Computed values

When HgCdS₂ (space group #8) is calculated with AM05, the calculated band gap is 0.43 eV.

When Y₂Ni₂Cu₂ZnCd (space group #7) (2 + 2 superlattice) is calculated with DFT (r2SCAN), the density is 7.057 g/cm³, the mean distance to the nearest neighbour is 2.541 Å, the lattice constant a is 5.049 Å, the lattice constant b is 8.612 Å, the lattice constant c is 7.441 Å and the β of the conventional cell is 119.2 °.

When PTeS₂ (space group #1) is calculated with PET-OMat-S (machine-learned potential), the highest zone-centre vibration of the computed cell is 467.2 cm⁻¹.

We ran DFT (LDA) on KInAs (space group C2/m) (remark: doubtful: it includes the strain energy of another functional's geometry) and found that its formation energy is -0.48 eV/atom.

We ran DFT-PBEsol on HfZrInN (space group P2/c) (2 + 2 superlattice) and found that its formation energy is -1.18 eV/atom.

We ran mBEEF on WFePt₂ (space group #123) and found that its net magnetic moment is 0.86 μB/atom.

When Ru₄SiGe (space group #14) (2 + 2 superlattice) is calculated with hybrid DFT (HSE06), the calculated band gap is 0.00 eV.

We ran DFT-PBEsol on MoPt₃ (space group #221) and found that its net magnetic moment is 0.43 μB/atom.